{"formula": "KCaPu2Br8", "sg": "P2/m", "xc": "r²SCAN+rVV10", "density of states at the Fermi level with spin-orbit coupling [per eV per atom]": 0.76}
{"formula": "PaNbMoO6", "sg": "P-31c", "xc": "r²SCAN+U", "in-plane (ab) electron effective mass [mₑ]": 3.8, "electron effective mass me* along the c direction [mₑ]": 2.7}
{"formula": "DyCr2Ge2", "sg": "I4/mmm", "xc": "DFT (r2SCAN)", "maximum sphere-projected spin moment ms without 4f moments [μ_B]": 3.09}
{"formula": "Mg2Zr3TaN6", "sg": "C2/m, monoclinic", "xc": "DFT (r2SCAN)", "ε2^inter(3 eV)": 3.8, "ε2^inter(5 eV)": 4.0}
{"formula": "Cu3GaCr8Se16", "sg": "R3m, rhombohedral", "xc": "DFT (r2SCAN)", "logarithmic derivative of the magnetic moment with respect to volume": 0.56, "bulk modulus [GPa]": 79.5}
{"formula": "CrMnCuAu", "sg": "I-4m2, tetragonal", "xc": "DFT (r2SCAN)", "single-crystal elastic constant C11 [GPa]": 168, "single-crystal elastic constant C12 [GPa]": 103, "single-crystal elastic constant C13 [GPa]": 97.4, "single-crystal elastic constant C33 [GPa]": 164, "single-crystal elastic constant C44 [GPa]": 81.3, "single-crystal elastic constant C66 [GPa]": 93.1}
{"formula": "Sr2NiIn2Sn4", "sg": "I4/mmm, tetragonal", "xc": "DFT (r2SCAN)", "average Bader volume of Sr [Å³]": 19.7, "average Bader volume of Ni [Å³]": 16.2, "average Bader volume of In [Å³]": 27.1, "average Bader volume of Sn [Å³]": 31.3}
{"formula": "MnCmO4", "sg": "I41/amd", "xc": "r²SCAN+U shifted to the HSE06 gap", "zero-frequency electronic refractive index": 2.25, "high-frequency dielectric constant ε∞": 5.05, "optical constant n at 589 nm": 2.38, "long-wavelength birefringence": 0.135, "Δn at 589 nm": 0.148, "reciprocal dispersive power": 9.9}
{"formula": "SrTe3O8", "sg": "P42/m, tetragonal", "xc": "DFT (r2SCAN)", "Vzz(Sr) [×10²¹ V/m²]": 0.90, "(Vxx − Vyy)/Vzz at the Sr site": 0.00, "Sr quadrupolar coupling constant CQ (absolute value) [MHz]": 6.62, "highest pure quadrupole resonance frequency of strontium [MHz]": 1.10}
{"formula": "YAg6Al4", "sg": "P-6m2, hexagonal", "xc": "DFT (r2SCAN)", "bulk modulus B [GPa]": 97}
{"formula": "Zr5Ru6Sn", "sg": "Immm, orthorhombic", "xc": "DFT (r2SCAN)", "volume-normalized absorption cross section of a small nanosphere in water (400–700 nm) [μm²/μm³]": 8.4, "volume-normalized absorption cross section of a small nanosphere in water (700–1350 nm) [μm²/μm³]": 3.6}
{"formula": "V4InGeC2", "sg": "P-6m2, hexagonal", "xc": "DFT (r2SCAN)", "average imaginary part of the interband relative permittivity (800–2500 nm)": 36}
{"formula": "Lu3Ir2Ge3", "sg": "Cmcm, orthorhombic", "case": "193Ir Mössbauer resonance", "xc": "DFT (r2SCAN)", "chemical isomer shift of Ir relative to iridium metal [mm/s]": 0.53}
{"formula": "Sr2Au4Ga3Ge", "sg": "P-4m2, tetragonal", "xc": "DFT (r2SCAN)", "average Sr Bader charge [e]": 1.45, "average Au Bader charge [e]": -1.01, "average Ga Bader charge [e]": 0.36, "average Ge Bader charge [e]": 0.06}
{"formula": "Zr6CoGa2", "sg": "P-62m, hexagonal", "xc": "DFT (r2SCAN)", "volume [A^3/atom]": 19.8}
{"formula": "Rb5Au3O2", "sg": "Pbam, orthorhombic", "xc": "r²SCAN+rVV10", "minimum Au–O interatomic distance [Å]": 2.01, "minimum Rb–O interatomic distance [Å]": 2.68, "minimum Rb–Au interatomic distance [Å]": 3.41}